[rVV10] Y2H2SeS3 [Pm]: directional harmonic mean hole mass ⟨1/m_h*⟩⁻¹ = 0.578 m_e, VRH shear modulus G = 16.16 GPa, Young's modulus (Voigt–Reuss–Hill average) = 41.09 GPa, maximum phonon frequency at Γ (simulation cell) = 2534 cm-1, excess enthalpy over a mechanical mixture of Pmn21 YHSe2 and Pmn21 YHS2 = 5.242 meV atom⁻¹, ν_VRH = 0.271
[rev-vdW-DF2] Hf2TiSeS5 [Cm]: directional harmonic mean hole mass ⟨1/m_h*⟩⁻¹ = 0.304 m_e
[WC] barium strontium oxide (Ba2SrO3) [Immm] (remark: doubtful): directional harmonic mean hole mass ⟨1/m_h*⟩⁻¹ = 0.894 m_e
[TM] NaAg2BiBrCl5 [P1] (remark: doubtful): directional harmonic mean hole mass ⟨1/m_h*⟩⁻¹ = 1.806 m_e
[r2SCAN] barium platinum tungsten oxide (BaPtWO6) [P312]: directional harmonic mean hole mass ⟨1/m_h*⟩⁻¹ = 1.406 m_e
[mTASK] La2TlO4F [C2/m]: directional harmonic mean hole mass ⟨1/m_h*⟩⁻¹ = 1.509 m_e
[r²SCAN+D3(BJ)] Cu2CdHfSe2Te2 [Fmm2] (remark: doubtful): directional harmonic mean hole mass ⟨1/m_h*⟩⁻¹ = 0.603 m_e
[PBEsol] rubidium barium arsenide (RbBaAs) [P6_3/mmc]: directional harmonic mean hole mass ⟨1/m_h*⟩⁻¹ = 0.176 m_e, VRH shear modulus G = 18.20 GPa, Young's modulus (Voigt–Reuss–Hill average) = 44.79 GPa, elastic stiffness c11 = 53.23 GPa, elastic stiffness c12 = 24.35 GPa
[PBEsol] MoZnInF6 [P312]: directional harmonic mean hole mass ⟨1/m_h*⟩⁻¹ = 3.469 m_e, VRH shear modulus G = 11.22 GPa, Young's modulus (Voigt–Reuss–Hill average) = 30.51 GPa, elastic stiffness c11 = 67.13 GPa, elastic stiffness c12 = 41.65 GPa, elastic stiffness c13 = 26.12 GPa
[HSE06] CdPb4S2Se3 [Imm2] (remark: doubtful): directional harmonic mean hole mass ⟨1/m_h*⟩⁻¹ = 0.725 m_e
[N12-SX] Rb4HClBr2 [P2/m] (remark: doubtful): directional harmonic mean hole mass ⟨1/m_h*⟩⁻¹ = 4.694 m_e
[PBEsol] BaLuO6Br [P312] (remark: doubtful): directional harmonic mean hole mass ⟨1/m_h*⟩⁻¹ = 4.152 m_e
[r²SCAN+D3(BJ)] rubidium strontium cadmium sulfide (Rb2SrCd2S4) [C2/m] (remark: doubtful): directional harmonic mean hole mass ⟨1/m_h*⟩⁻¹ = 1.116 m_e
[r2SCAN] Na2HgBrCl3 [Amm2] (remark: doubtful): directional harmonic mean hole mass ⟨1/m_h*⟩⁻¹ = 1.412 m_e
[r²SCAN+D3(BJ)] barium magnesium vanadium oxide (Ba2MgV2O8) [R-3m] (remark: doubtful): directional harmonic mean hole mass ⟨1/m_h*⟩⁻¹ = 1.805 m_e
[WC] tantalum iridium silicide (TaIrSi) [F-43m]: directional harmonic mean hole mass ⟨1/m_h*⟩⁻¹ = 0.690 m_e
[PBEsol] actinium indium sulfide (AcInS2) [P2_1/m]: directional harmonic mean hole mass ⟨1/m_h*⟩⁻¹ = 1.196 m_e, VRH shear modulus G = 33.11 GPa, Young's modulus (Voigt–Reuss–Hill average) = 84.08 GPa, ν_VRH = 0.270, longitudinal sound speed in the polycrystalline material = 3.950 km/s
[PBEsol] scandium gallium copper oxide (ScGa2Cu3O6) [C2/m] (remark: doubtful: it relaxed to a cell whose proportions differ from the given one's by over 8%): directional harmonic mean hole mass ⟨1/m_h*⟩⁻¹ = 4.000 m_e, VRH shear modulus G = 52.99 GPa, Young's modulus (Voigt–Reuss–Hill average) = 143.0 GPa, maximum phonon frequency at Γ (simulation cell) = 697.3 cm-1, excess enthalpy over a mechanical mixture of R-3m ScCuO2 and R-3m GaCuO2 = 27.51 meV atom⁻¹, ν_VRH = 0.349
[MVS] magnesium aluminum hafnium oxide (MgAl2HfO6) [R3] (remark: doubtful): directional harmonic mean hole mass ⟨1/m_h*⟩⁻¹ = 1.660 m_e
[HSE06+D3(BJ)] silver thorium bromide (Ag2ThBr6) [P-31m] (remark: doubtful): directional harmonic mean hole mass ⟨1/m_h*⟩⁻¹ = 1.044 m_e
[LAK] magnesium zinc cadmium selenide (MgZnCd2Se4) [Cm]: directional harmonic mean hole mass ⟨1/m_h*⟩⁻¹ = 0.405 m_e
[r²SCAN+D3(BJ)] Zn2Al2O5 [Ima2] (remark: doubtful): directional harmonic mean hole mass ⟨1/m_h*⟩⁻¹ = 1.905 m_e
[WC] gallium vanadate [C2/m] (remark: doubtful): directional harmonic mean hole mass ⟨1/m_h*⟩⁻¹ = 2.190 m_e
[PBEsol] CaLaAsTe [R3m]: directional harmonic mean hole mass ⟨1/m_h*⟩⁻¹ = 0.478 m_e, VRH shear modulus G = 30.91 GPa, Young's modulus (Voigt–Reuss–Hill average) = 77.34 GPa, elastic stiffness c11 = 94.30 GPa, elastic stiffness c12 = 28.37 GPa